- the reaction CHCO* → CHC* + O* on Ru(0001): rev-vdW-DF2 (remark: this method missed its lab check) intrinsic activation energy of the surface step, from the adsorbed reactant 1.30 eV